CsRbNiH$_4$ (I$\bar{4}$m2) by DFT-PBEsol → elastic constant C33 29.37 GPa, elastic constant C44 5.98 GPa, Poisson's ratio (Hill average) 0.317, longitudinal speed of sound in a polycrystal 2.597 km/s, transverse speed of sound in a polycrystal 1.345 km/s, elastic Debye temperature 163.1 K
A15 Nb$_3$Si, +2.4% uniaxial strain along [001], other dimensions held by sX-LDA → density of states within about 0.2 eV of the Fermi level 0.983 states/eV per atom
Zn$_2$SnTe$_3$ (P$\bar{3}$m1) by DFT-PBEsol → formation energy -0.21 eV/atom
NbRuFeIn (F$\bar{4}$3m), +3% biaxial strain in the (001) plane by DFT-r2SCAN → density of states within about 0.2 eV of the Fermi level 0.180 states/eV per atom, mean Fermi velocity 1.479 10⁵ m/s, energy relative to the unstrained cell 30.30 meV/atom, mean in-plane stress, positive in tension 10.40 GPa
RbKPb$_2$Sb$_2$ (P3m1) by DFT-PBEsol → calculated band gap 0.31 eV
Ta$_4$CoCu$_3$Al$_4$ (Amm2) by MACE-MPA-0 (machine-learned potential) → lowest optical phonon at the zone centre (negative if imaginary) 75.36 cm⁻¹
ordered Hf$_{0.5}$Ti$_{0.5}$O$_2$ (P$\bar{4}$2$_1$m), -0.5% biaxial strain in the (001) plane by DFT-r2SCAN → hole mass (harmonic mean over directions) 2.107 m_e
Mo$_5$Ge$_3$ (I4/mcm), -2.25% uniaxial strain along [110], other dimensions held by DFT-r2SCAN → density of states within about 0.4 eV of the Fermi level 0.627 states/eV per atom, energy relative to the unstrained cell 10.22 meV/atom, uniaxial stress, positive in tension -9.999 GPa
Ta3WTi2C6 (P-3m1), -0.5% uniaxial strain along [11-20] by DFT-PBEsol → density of states within about 0.4 eV of the Fermi level 0.323 states/eV per atom, energy relative to the unstrained cell 0.387 meV/atom, uniaxial stress, positive in tension -2.545 GPa
Ru$_2$CuAl$_6$ (C2/c) by DFT-PBEsol → formation energy -0.25 eV/atom
Ag4Al3GaTe8 (Cm), -3% uniaxial strain along [001] by DFT-PBEsol → density of states within about 0.4 eV of the Fermi level 0.105 states/eV per atom, energy relative to the unstrained cell 4.046 meV/atom, uniaxial stress, positive in tension -1.406 GPa
VMo$_2$Si$_2$C$_5$ (P3m1) by MVS → density of states within about 0.2 eV of the Fermi level 0.520 states/eV per atom
ZnGeIn2O5 (P3m1) by r²SCAN+rVV10 → density 6.595 g/cm³, mean distance to the nearest neighbour 2.174 Å, lattice constant a 3.279 Å, lattice constant c 12.11 Å, mean distance from the Zn site to its 6 nearest neighbours 2.202 Å
KZnAs (P6$_3$/mmc) by DFT-HSE06 → electron effective mass 0.10 m_e
BaPbSn$_2$O$_6$ (Amm2), -1% biaxial strain in the (001) plane by DFT-r2SCAN → lattice constant a 4.087 Å, lattice constant b 8.173 Å, lattice constant c 8.282 Å, density 8.138 g/cm³, mean distance to the nearest neighbour 2.169 Å, shortest distance from Ba to its first shell of neighbours 2.846 Å
CoPtNi$_2$ (I$\bar{4}$m2) by WC → magnetic moment 0.86 μB/atom
Cu$_7$Fe (I4/mmm) by DFT-r2SCAN → magnetic moment 0.00 μB/atom
La$_4$CoPdN$_4$ (Cmmm) by DFT-r2SCAN → magnetic moment 0.17 μB/atom
Sc$_2$GeO$_5$ (C2/c), -1% uniaxial strain along [010] by PET-OMat-S (machine-learned potential) → energy relative to the unstrained cell 0.699 meV/atom, uniaxial stress, positive in tension -1.711 GPa
Zr$_2$V$_2$B$_3$ (C2/m), on the lattice of Zr2V2C3 by DFT-r2SCAN → mean distance to the nearest neighbour 2.105 Å, mean distance from the B site to its first shell of neighbours 2.184 Å
KV2S2O (P4/mmm) by PET-OMat-S (machine-learned potential) → volume 19.2 Å³/atom
BaMoS$_4$ (I4$_1$/a) by DFT-HSE06 → calculated smallest direct gap 1.960 eV
HfNb2Sn (P21/m) by TM → volume 19.8 Å³/atom
NbWRuCu5 (Pmm2) by TPSS (remark: doubtful: it includes the strain energy of another functional's geometry) → formation energy 0.31 eV/atom